the aqueous oxidation of the Si-Si bond of SiH-Si under the dimer of a nine-atom cage cut from Si(100) and capped with H (a cluster model of silicon) by peracetic acid, 3 further explicit waters, etchant at 1 mol/L, an alternative to the lowest path found, one-step oxidation by r²SCAN-D4/SMD//B3LYP-D4 (remark: this method missed its lab check) → Gibbs energy barrier at 25 °C (largest rise from the reactants or any minimum reached first) 71.7 kJ/mol
H3O⁺-assisted aqueous reaction of H3PO4 with the low-k SiOCH model cluster Si(CH3)(OH)2-OSiH3 that breaks the Si–O bond, 3 additional explicit water molecules, 1 M preassociated etchant, direct pathway without an adduct, not the lowest pathway found by PBE0-D3(BJ)/SMD//B3LYP-D4 (remark: this method missed its lab check) → Gibbs energy barrier at 25 °C (largest rise from the reactants or any minimum reached first) 77.5 kJ/mol
the aqueous cleavage of the Ge-H bond of Ge(SiH3)3-H (a cluster model of SiGe) by OH⁻ with N(CH3)4⁺, 3 further explicit waters, etchant at 1 mol/L, its parts already together, a second alternative to the lowest path found, associative path by ωB97M-V/C-PCM//B3LYP-D4 (remark: this method missed its lab check; ωB97M-V's barriers for Ge and SiGe are far above those from measured etch rates) → Gibbs energy barrier at 25 °C (largest rise from the reactants or any minimum reached first) 127.7 kJ/mol
the aqueous cleavage of the Si-O bond of Si(OSiH3)(CH3)2-OSiH3 (a cluster model of a low-k organosilicate) by HF2⁻ with NH4⁺, 3 further explicit waters, etchant at 1 mol/L, its parts already together, an alternative to the lowest path found, associative path by LC-ωPBE-D3(BJ)/SMD//B3LYP-D4 (remark: this method missed its lab check) → Gibbs energy barrier at 25 °C (largest rise from the reactants or any minimum reached first) 85.5 kJ/mol
aqueous cleavage of the Si-Si bond of SiH2-SiH2 in the ring SiH2(SiH2)4 (a cluster model of amorphous silicon) by water, +3 explicit H2O, pure H2O, direct, no adduct by PBE0-D3(BJ)/SMD//B3LYP-D4 (remark: this method missed its lab check) → Gibbs energy barrier at 25 °C (largest rise from the reactants or any minimum reached first) 111.9 kJ/mol, log10 of the Eyring rate per bond in s⁻¹ (25 °C, in pure water) -6.8
the aqueous cleavage of the Al-N bond of AlCl2(H2O)-NH2 (a cluster model of AlN) by HF, 3 further explicit waters, etchant at 1 mol/L, a path on which the metal first binds the new group by DLPNO-CCSD(T)/CBS//B3LYP-D4 plus ωB97M-V/SMD solvation (remark: this method missed its lab check; the metal has fewer neighbors than in many solids, so may react far more easily than its film; the metal may hold too few waters; ωB97M-V's barriers on metals are below measured ones) → Gibbs energy barrier at 25 °C (largest rise from the reactants or any minimum reached first) 57.6 kJ/mol, log10 of the Eyring rate per bond in s⁻¹ (25 °C, 1 mol/L of etchant) 2.7
aqueous cleavage of the Si-Ge bond of Si(OH)2-Ge on an edge of a ten-atom cage cut from silicon and capped with H, as on a (100) face, with Si elsewhere (a cluster model of SiGe) by HF, 1 M etchant, 3 more waters treated explicitly, associative channel by LC-ωPBE-D3(BJ)/SMD//B3LYP-D4 (remark: this method missed its lab check; ωB97M-V's barriers for Ge and SiGe are far above those from measured etch rates) → Gibbs energy barrier at 25 °C (largest rise from the reactants or any minimum reached first) 59.1 kJ/mol, log10 of the Eyring rate per bond in s⁻¹ (25 °C, 1 mol/L of etchant) 2.4
the aqueous oxidation of the Si-H bond of Si-H at a corner of a ten-atom cage cut from silicon and capped with H, as on a (111) face (a cluster model of silicon) by H2O2 with HF, 3 further explicit waters, etchant at 1 mol/L, its parts already together, one-step oxidation by LC-ωPBE-D3(BJ)/SMD//B3LYP-D4 (remark: this method missed its lab check) → Gibbs energy barrier at 25 °C (largest rise from the reactants or any minimum reached first) 166.7 kJ/mol, log10 of the Eyring rate per bond in s⁻¹ (25 °C, 1 mol/L of preassociated etchant) -16.4
Si–N bond cleavage by aqueous OH⁻ in the silicon nitride cluster model Si(OH)3-NHSiH3, 1 M etchant, 6 more waters treated explicitly, associative channel, distinct from the lowest-lying path found by ωB97M-V/SMD//B3LYP-D4 (remark: this method missed its lab check; ωB97M-V's Si-N barriers are far below those from measured etch rates) → Gibbs energy barrier at 25 °C (largest rise from the reactants or any minimum reached first) 63.6 kJ/mol
the aqueous cleavage of the Si-C bond of Si(OSiH3)(OH)2-CH3 (a cluster model of a low-k organosilicate) by two HF, 3 further explicit waters, etchant at 1 mol/L, its parts already together, a second alternative to the lowest path found, dissociative path by PBE0-D3(BJ)/SMD//B3LYP-D4 (remark: this method missed its lab check; rough, as a constrained structure stands in for a saddle) → Gibbs energy barrier at 25 °C (largest rise from the reactants or any minimum reached first) 169.6 kJ/mol
HCl attack on a GeH2(OH)-SeGeH3 cluster representing GeSe with Ge–Se bond rupture in aqueous medium, 3 additional explicit water molecules, 1 M preassociated etchant, direct pathway without an adduct, not the lowest pathway found by ωB97M-V/SMD//B3LYP-D4 (remark: this method missed its lab check; the vibrations don't confirm a saddle) → Gibbs energy barrier at 25 °C (largest rise from the reactants or any minimum reached first) 57.5 kJ/mol
H2O2/HCl oxidation of the Ge-Ge bond in GeH(OH)2-GeH3, a cluster model of germanium, in water, multi-step oxidation pathway, 3 extra explicit waters, 1 mol L⁻¹ pre-associated etchant by PBE0-D3(BJ)/SMD//B3LYP-D4 (remark: this method missed its lab check; B3LYP-D4 and ωB97M-V disagree, so the saddle may be misplaced; ωB97M-V's barriers for Ge and SiGe are far above those from measured etch rates) → Gibbs energy barrier at 25 °C (largest rise from the reactants or any minimum reached first) 116.0 kJ/mol, log10 of the Eyring rate per bond in s⁻¹ (25 °C, 1 mol/L of preassociated etchant) -7.5